{"formula": "the transition state for diffusion of N into the Si-terminated ZrSi2(021) surface", "case": "axes c < a < b, the most weakly bound atom of an adsorbed layer of 4.9 N atoms/nm² (3 per cell), with the others left on the surface, between its most stable site up to 2.58 Å deep and that 2.58 to 5.16 Å deep", "xc": "rev-vdW-DF2", "height of N relative to the top atomic plane of the clean surface [Å]": -4.17, "shortest N–Si distance [Å]": 1.68, "shortest N–Zr distance [Å]": 2.03, "shortest distance from this nitrogen atom to another nitrogen atom of the layer [Å]": 5.65, "net Bader charge of N [e]": -1.74}
{"formula": "subsurface interstitial N under the Si/Ti-terminated Ti5Si3(0001) surface", "case": "the most weakly bound atom of an adsorbed layer of 10.4 N atoms/nm² (5 per cell), with the others left on the surface, most stable site up to 2.15 Å deep", "xc": "rev-vdW-DF2", "remark": "metastable, as a structure with one of the layer's atoms under the surface lies lower", "height of N relative to the top atomic plane of the clean surface [Å]": -1.39, "shortest N–Ti distance [Å]": 2.09, "shortest distance from this nitrogen atom to another nitrogen atom of the layer [Å]": 2.91, "net Bader charge of N [e]": -1.73}